Be$_2$Mg$_2$PbTe$_5$ (space group R3m, No. 160) was studied in r²SCAN, where its heat of formation equals -0.57 eV per atom.

Within SevenNet-l3i5 (machine-learned potential), OSc$_2$Si (space group R$\bar{3}$m, No. 166) is found to have a heat of formation of -1.73 eV per atom.

Within MS-B86bl, AgCs$_2$F$_6$Na (space group Fm$\bar{3}$m, No. 225) is found to have a heat of formation of -1.97 eV per atom.

Within PET-OMat-S (machine-learned potential), CoCu$_3$Ni$_2$Pt$_2$ (space group Pmmm, No. 47) is found to have a heat of formation of -0.04 eV per atom.

Mn12Si5 (space group R32) was studied in r²SCAN, where its heat of formation equals -0.21 eV per atom.

Experiment gives ZnTe (F-43m) a formation enthalpy of -119.3 kJ/mol (298 K). Within r²SCAN, ZnTe (space group P63/mmc) is found to have a heat of formation of -0.21 eV per atom.

Within DFT-LDA, Pd$_8$Ta (space group I4/mmm, No. 139) is found to have a heat of formation of -0.34 eV per atom.

Within GGA-PBEsol, ordered Mg$_{0.25}$Zn$_{0.75}$Pd (space group P4/mmm, No. 123) is found to have a heat of formation of -0.62 eV per atom.

Within HSE, ordered K$_{0.5}$Na$_{0.5}$Sr$_{0.5}$Ca$_{0.5}$Cl$_3$ (space group R3, No. 146) is found to have a heat of formation of -2.34 eV per atom.

Al$_4$Cu$_2$MoNb (space group C2, No. 5) was studied in MACE-MPA-0 (machine-learned potential), where its heat of formation equals -0.22 eV per atom.

Within WC, Bi$_3$Cu$_4$K (space group P4/mmm, No. 123) is found to have a heat of formation of 0.15 eV per atom.

Ce$_2$Mn$_4$Sn$_4$Y (space group Immm, No. 71) was studied in GGA-PBEsol, where its heat of formation equals -0.23 eV per atom.

Au$_4$Zr (space group I4/m, No. 87) was studied in HSE, where its heat of formation equals -0.44 eV per atom.

Cu$_4$NiPt$_5$ (space group P4/mmm, No. 123) was studied in GGA-PBEsol, where its heat of formation equals -0.11 eV per atom.

AgAs$_2$Ca (space group P4/nmm, No. 129) was studied in GGA-PBEsol, where its heat of formation equals -0.50 eV per atom.

Within GGA-PBEsol, CoNb$_2$Si$_3$ (space group Cmmm, No. 65) is found to have a heat of formation of -0.41 eV per atom.

Al$_6$Co$_5$Ni (space group Cmmm, No. 65) was studied in r²SCAN, where its heat of formation equals -0.57 eV per atom.

S$_3$SnZn (space group R$\bar{3}$, No. 148) was studied in DFT-LDA (remark: doubtful: it includes the strain energy of another functional's geometry), where its heat of formation equals -0.57 eV per atom.

AlLa$_3$MnS$_7$ (space group P6$_3$, No. 173) (FM spin arrangement) was studied in GGA-PBEsol, where its heat of formation equals -1.76 eV per atom.

AgGaNi$_4$ (space group Cmmm, No. 65) was studied in GAM, where its heat of formation equals -0.07 eV per atom.

Within GGA-PBEsol, Fr$_4$MgP$_2$ (space group R$\bar{3}$m, No. 166) is found to have a heat of formation of -0.25 eV per atom.

Within HSE, Ag$_4$F$_3$H (space group Pm$\bar{3}$m, No. 221) is found to have a heat of formation of -0.68 eV per atom.

ordered Cs$_{0.5}$Rb$_{0.5}$Cu$_2$As (space group Pmm2, No. 25) was studied in r²SCAN (remark: doubtful: it includes the strain energy of another functional's geometry), where its heat of formation equals -0.21 eV per atom.

Ca$_3$CoO (space group Pm$\bar{3}$m, No. 221) was studied in r2SCAN-L, where its heat of formation equals -1.08 eV per atom.